{"formula": "tetragonal perovskite lead titanium oxide", "case": "at 5 GPa", "experiment": "PbTiO3 (P4mm) at ambient pressure: electronic permittivity 7 (300 K), refractive index 2.668 (ceramic, at 633 nm)", "xc": "PBEsol", "lowest optical phonon frequency at Γ (imaginary shown as negative) [cm-1]": 61.07, "one-third of the trace of the high-frequency dielectric tensor": 7.822, "zero-frequency electronic refractive index (directional average)": 2.797}
{"formula": "monoclinic Pt₂Ni₆GeSi₇", "sg": "Pm", "case": "-3% biaxial strain in the (001) plane", "xc": "r2SCAN", "average volume per atom [Å^3/atom]": 12.5}
{"formula": "tetragonal rubidium tin oxide Rb₂Sn₂O₅", "sg": "P4/mmm", "case": "-2.4% uniaxial strain along [100]", "xc": "PBEsol", "DOS within ~0.2 eV of EF [states/eV per atom]": 0.113, "total energy per atom referenced to zero strain [meV atom⁻¹]": 0.051, "uniaxial stress σ (positive in tension) [GPa]": -0.266}
{"formula": "orthorhombic Ga₂AlAs₂Sb", "sg": "Imm2", "case": "+0.75% uniaxial strain along [100]", "xc": "PBEsol", "total energy per atom referenced to zero strain [meV atom⁻¹]": 0.411, "uniaxial stress σ (positive in tension) [GPa]": 0.732}